Calculated properties

Within SevenNet-l3i5+D3(BJ) (machine-learned potential), LaLu2YO6 (Pm) is found to have a bulk modulus B_0 of 138 GPa.

An O-for-N substitution (next to 3 Nb and 3 Zr) in HfZr2NbN4 (No. 187) (1 in 16) was studied in DFT-PBEsol, where its lattice constant a equals 3.089 Å, its length of lattice vector c equals 10.96 Å, its doped-site bond distance d_avg, averaged over the 6 nearest neighbours equals 2.288 Å and its relative change in volume per atom equals 0.162 %.

In3AlGa2N6 (P31m) was studied in DFT-PBE (remark: doubtful: it includes the strain energy of another functional's geometry), where its heat of formation equals -0.25 eV/atom.

The (11-20) facet of Mg3STe2 (No. 156) (4.4 Å film) was studied in PBE+D4 (remark: doubtful: it includes the strain energy of another functional's geometry), where its γ_surf equals 0.41 J/m².

Within rev-vdW-DF2, NbMoS2Se2 (No. 187) (remark: doubtful) is found to have an average DOS within approximately ±0.4 eV of the Fermi level of 0.429 states/eV per atom.

Within PET-OMat-S (machine-learned potential), the (010) facet of Cd2ZnSeTe2 (No. 44) (8.8 Å film) is found to have a γ_surf of 0.21 J/m².

A Ge-for-Ga substitution (site 4 of 4) in InGaSe2 (No. 156) (25% Ge) was studied in PBE+D3(BJ), where its lattice constant a equals 3.938 Å, its length of lattice vector c equals 32.56 Å, its doped-site bond distance d_avg, averaged over the 4 nearest neighbours equals 2.527 Å and its relative change in volume per atom equals 1.418 %.

The (010) facet of Sc2AlIn3N6 (No. 12) (9.5 Å film) was studied in DFT-PBE, where its electron affinity (EA) equals 3.09 eV.

Within DFT-PBEsol, a neutral Ga vacancy (4-fold site) in InGaO3 (Cm) (30-atom cell, from the pure elements) is found to have a defect formation enthalpy ΔH_f of 8.78 eV.

HfTi3N2 (No. 38) was studied in DFT-PBEsol, where its volume per atom equals 12.8 Å3/atom.

A B-for-C substitution in Zr2CN (No. 166) (25% B) was studied in SCAN, where its average DOS within approximately ±0.4 eV of the Fermi level equals 0.236 states/eV per atom.

Within PET-OMAD-S (machine-learned potential), Al5PAs3Sb (Cm) is found to have a modulus of rigidity (Hill average) of 35.13 GPa, a Young's modulus (Voigt–Reuss–Hill average) of 89.46 GPa, a ν (Hill average) of 0.273, an empirically estimated Vickers hardness of 5.305 GPa, an isotropic aggregate V_P of 5.571 km/s and a polycrystalline shear wave velocity of 3.112 km/s.